Calculated properties

Q: What does BLYP give for Ir5Pd [No. 123] (cell parameters taken from Pt5Pd)?
A: The density of states within about 0.2 eV of the Fermi level is 1.402 states/eV per atom.

Task: estimate the AM05+SOC result for VTe2 [No. 164].
Answer: density of states within about 0.2 eV of the Fermi level 0.872 states/eV per atom, largest spin moment on one atom 1.137 μB and largest orbital moment on one atom, in size 0.017 μB

Q: What does LDA give for RhAgPtNiAl4 [No. 47]?
A: The density of states within about 0.2 eV of the Fermi level is 0.368 states/eV per atom.

Q: What does PBEsol give for Hf3PbO [No. 63]?
A: The density of states within about 0.2 eV of the Fermi level is 0.564 states/eV per atom.

Task: estimate the PBEsol result for V [No. 223].
Answer: density of states within about 0.2 eV of the Fermi level 1.361 states/eV per atom

Task: estimate the LDA result for CoNi2Li [No. 123].
Answer: density of states within about 0.2 eV of the Fermi level 0.834 states/eV per atom, mean Fermi velocity 3.049 10⁵ m/s, spin polarisation near the Fermi level -48.79 % and largest spin moment on one atom 1.527 μB

Task: estimate the LDA+SOC result for WMoRuCu [No. 25] (under 10 GPa pressure).
Answer: density of states within about 0.2 eV of the Fermi level 0.735 states/eV per atom and mean Fermi velocity 3.920 10⁵ m/s

Q: What does HSE06 give for Pt [No. 166]?
A: The density of states within about 0.2 eV of the Fermi level is 1.128 states/eV per atom and the mean Fermi velocity is 5.751 10⁵ m/s.

Task: estimate the rMS-RPBEl result for LaPtAu2 [No. 15] (under 4.5 GPa pressure).
Answer: density of states within about 0.2 eV of the Fermi level 0.443 states/eV per atom

Q: What does PBEsol give for MoCu3S4 [No. 215]?
A: The density of states within about 0.2 eV of the Fermi level is 0.856 states/eV per atom, the spin polarisation near the Fermi level is 27.12 %, the shear modulus (Hill average) is 17.79 GPa, the Young's modulus (Hill average) is 46.36 GPa, the elastic constant C11 is 61.68 GPa and the elastic constant C12 is 28.07 GPa.

Task: estimate the PBEsol result for HfZrNi2Au2Al2 [No. 156].
Answer: density of states within about 0.2 eV of the Fermi level 0.487 states/eV per atom

Task: estimate the PBEsol result for Ti2SnO [P63/mmc].
Answer: density of states within about 0.2 eV of the Fermi level 0.619 states/eV per atom

Task: estimate the HSEsol result for RuNi2Pt2Pd [No. 123].
Answer: density of states within about 0.2 eV of the Fermi level 0.501 states/eV per atom, spin polarisation near the Fermi level -13.65 % and largest spin moment on one atom 1.214 μB

Task: estimate the SCAN result for ordered Ta1.5Nb1.5W [No. 44].
Answer: density of states within about 0.2 eV of the Fermi level 1.054 states/eV per atom

Q: What does mBEEF give for Y2Sn3Si2 [No. 12]?
A: The density of states within about 0.2 eV of the Fermi level is 0.429 states/eV per atom.

Task: estimate the r2SCAN result for Ge3Si6C [No. 44] (cell parameters taken from Sn3Si6C).
Answer: density of states within about 0.2 eV of the Fermi level 0.029 states/eV per atom

Task: estimate the MS-B86bl result for Sr2Pd4As3Pb [No. 115] (-0.75% (110) biaxial strain).
Answer: density of states within about 0.2 eV of the Fermi level 0.530 states/eV per atom and mean in-plane stress, positive in tension -0.851 GPa

Task: estimate the PBEsol result for hcp Nb [P63/mmc].
Answer: density of states within about 0.2 eV of the Fermi level 1.357 states/eV per atom, mean Fermi velocity 4.913 10⁵ m/s and energy relative to the bcc structure 313.6 meV/atom

Q: What does PBEsol give for TiNbGaC [No. 6]?
A: The density of states within about 0.2 eV of the Fermi level is 0.425 states/eV per atom.

Task: estimate the BEEF-vdW result for LaIrGa2 [No. 63].
Answer: density of states within about 0.2 eV of the Fermi level 0.660 states/eV per atom

Q: What does vdW-DF-C09 give for MnBi2FeO6 [No. 148]?
A: The density of states within about 0.2 eV of the Fermi level is 0.364 states/eV per atom, the spin polarisation near the Fermi level is -95.46 % and the largest spin moment on one atom is 3.450 μB.

Task: estimate the TPSS result for MgZr3Ir2NiGa2 [No. 38].
Answer: density of states within about 0.2 eV of the Fermi level 0.591 states/eV per atom

Task: estimate the rev-vdW-DF2 result for ZrTaS2Te2 [No. 156] (uniaxial strain ε = -2.4% along [1-100]).
Answer: density of states within about 0.2 eV of the Fermi level 0.589 states/eV per atom, energy relative to the unstrained cell 4.501 meV/atom and uniaxial stress, positive in tension -2.369 GPa

Task: estimate the PBEsol result for Sc4PtNi2Sn [No. 166].
Answer: density of states within about 0.2 eV of the Fermi level 0.717 states/eV per atom, shear modulus (Hill average) 32.36 GPa, Young's modulus (Hill average) 88.73 GPa, elastic constant C11 159.1 GPa, elastic constant C12 103.9 GPa and elastic constant C13 81.94 GPa